Calculated properties

Q: What does DFT-PBEsol give for Pt2Cu3Ga2 in R3m (+1.5% uniaxial strain along [0001])?
A: The average volume per atom is 13.7 A^3/atom.